Calculated properties

Crystal	Symmetry	Case	experiment	Functional	Remark	Result
monoclinic ordered RuCl1.5Br1.5	#6	-	-	r2SCAN+D3(BJ)-ATM	doubtful	density of states within about 0.4 eV of the Fermi level 0.551 states/eV per atom
monoclinic HfTi7Si7Ge	#6	biaxially strained by +4.5% in the (001) plane	-	DFT (PBEsol)	-	density of states within about 0.4 eV of the Fermi level 0.453 states/eV per atom; energy relative to the unstrained cell 53.96 meV/atom; mean in-plane stress, positive in tension 11.82 GPa
hexagonal AuInTe2	#187	-	-	PBE+D3(BJ)	-	density of states within about 0.4 eV of the Fermi level 0.484 states/eV per atom
trigonal ordered ZrS1.5Se0.5	#164	with the lattice vectors of Mo2S3Se	-	PBE+D3(BJ)	-	density of states within about 0.4 eV of the Fermi level 0.546 states/eV per atom
orthorhombic Pb3HfNb2O9	#65	(001) biaxial strain, ε∥ = +2.4%, ε⊥ = 0	-	DFT (PBE)	-	density of states within about 0.4 eV of the Fermi level 0.316 states/eV per atom; mean in-plane stress, positive in tension 8.318 GPa
monoclinic SbBN2	#8	with the lattice vectors of AlBN2	-	rVV10	doubtful	density of states within about 0.4 eV of the Fermi level 0.111 states/eV per atom
Mg14ZnSb	P-6m2	-	-	r2SCAN+rVV10	-	density of states within about 0.4 eV of the Fermi level 0.363 states/eV per atom
Mn3CuN	P-4m2	-	Mn3CuN (tetragonal, P4/mmm): ordered moment = 1.12 μB (for Mn, Mn III site, approximate)	DFT (PBEsol)	-	density of states within about 0.4 eV of the Fermi level 0.826 states/eV per atom; largest spin moment on one atom 2.132 μB